DFT results

We ran r2SCAN on HSE06 geometries on a magnesium–nitrogen defect pair (MgC–NC) in diamond (C) (charge +1, spin 1, about C3v symmetry, nucleus: C with 4 C at 1.48 to 1.55 Å, 1.48 Å from the atom with the most spin, mean of 3 alike) (remark: in a test radical the isotropic part was over 25% off the all-electron value) and found that its ¹³C Fermi contact term a is -7.07 MHz and its dipolar ¹³C hyperfine coupling constant T (A∥ = a_iso + 2T) is 1.06 MHz.